First-principles data

[r2SCAN ΔSCF on r2SCAN+rVV10 geometries] bare monoclinic-phase HfO2 (001) substrate, surface Hf atom (bonded to 4 O, and to F of the adsorbate; 0.9 Å below the adsorbate-free surface's top heavy atom) beside intact adsorbed BF3, adsorbate coverage of 0.95 per nm² (remark: its lab check passed, but had no case like this; the surface is metastable, as it has a lower form; partly dissociated, with a bond stretched by over 18%; at best metastable, as a reacted form is lower; a bond of the surface opens; less sure for a transition metal in a compound): XPS chemical shift of Hf 4f7/2 from the substrate component = 0.27 eV, Hf 4f7/2 XPS shift due to initial-state effects, measured from the substrate's own peak = -0.07 eV, final-state component of the Hf 4f7/2 CLS (referenced to the substrate line) = 0.34 eV